CeY4S7 (Cm) by DFT-r2SCAN => E_form -2.38 eV per atom
MgHf (P4/nmm) by optB86b-vdW => cell volume per atom 22.2 Å3/atom
Sc5Ni2Bi (I4/mcm) by DFT-r2SCAN => theoretical energy gap 0.00 eV
rankinite (Ca3Si2O7) by diffusion Monte Carlo on cohesion (with LDA's fixed nodes, against r²SCAN) => DMC correction to the cohesive energy -0.10 eV per atom
Li6ZnCl8 (Fm-3m) by DFT-r2SCAN => density 2.42 g cm⁻³, energy above the convex hull of competing phases 6 meV/atom, cohesive energy E_c 3.35 eV per atom
Ti3Zn2N (P4132), (221) surface by DFT-r2SCAN => surface energy σ 2.07 J m⁻²
high-temperature clinoenstatite (MgSiO3) (C2/c) by r²SCAN+rVV10 => E_form -3.11 eV per atom; vs observed: MgSiO3 (enstatite, Pbca): formation enthalpy = -1547.8 kJ/mol (298 K)
CaAl2Se2S2 (Ama2) by DFT-r2SCAN => shear modulus 24 GPa, Young's modulus E 61 GPa
TaSb2 (C2/m) by DFT-r2SCAN => cell volume per atom 22.7 Å3/atom
La2B4O9 (P-1), (010) surface by DFT-r2SCAN => surface energy σ 0.83 J m⁻²
InGa7N8 (Cm) by AFQMC on the volume (with the RPA's size correction) => B_0 (AFQMC) 181.3 GPa, V_0 (AFQMC) 11.89 Å3/atom, volume correction ΔV/V from AFQMC 0.3 %
SiTeS (C2/m) by DFT-r2SCAN => net magnetization 0.00 μB per atom
SrCa2Sc4O9 (R32) by DFT-r2SCAN => E_form -3.56 eV per atom
CuV2O6 (P-1) by spin-polarised G0W0@HSE06 (with r²SCAN+U's spin-orbit coupling added) => splitting between majority- and minority-spin CBMs (HSE06-based G0W0, SOC included) 0.38 eV, SOC-corrected G₀W₀ bandgap (HSE06 starting point) 4.05 eV, onset of unoccupied d states measured from E_C (G0W0+SOC, HSE06 starting point) 0.00 eV
Li4SrP2 (R-3m) by DFT-r2SCAN => net magnetization 0.00 μB per atom
BaCdPF (P4/nmm) by r²SCAN+rVV10 => density 5.64 g cm⁻³, energy above the convex hull of competing phases -18 meV/atom, cohesive energy E_c 4.07 eV per atom
Ca3SbP (Pm-3m) by r²SCAN+rVV10 => net magnetization 0.00 μB per atom
Y12Ni6Pb (Im-3), (411) surface by DFT-r2SCAN => vacuum work function 3.00 eV
corundum (Al2O3) by diffusion Monte Carlo on cohesion (with LDA's fixed nodes) => cohesive energy E_coh from diffusion quantum Monte Carlo 6.48 eV per atom; vs observed: cohesive energy = 6.342 eV per atom (hexagonal, 0 K)
Ta3Mn7FeAl (P3m1) by DFT-r2SCAN (remark: the magnetic order is undecided) => maximum local magnetic moment 3.66 μ_B, saturation magnetization 0.62 T, absolute DOS spin polarization at E_F 14 %, energetic preference for ferromagnetism over the lowest-lying alternative ordering -48 meV per magnetic atom
Na6Ag7 (R-3m), compare: mixture by LDA against the same mixture relaxed again => formation energy with respect to competing phases (LDA) 9 meV/atom
Mg2OsH4 (Cmcm), (110) surface by r²SCAN+rVV10 => ionization potential (IP) 3.45 eV
Mg2ZnSeS2 (Cmc21) by the RPA on the bulk modulus (on r²SCAN's orbitals) => bulk modulus K calculated within the RPA 62.7 GPa
kagome Fe3Sn2 (R-3m), (01-12) surface by DFT-r2SCAN (remark: perhaps lowered by a distortion) => surface energy σ 1.12 J m⁻²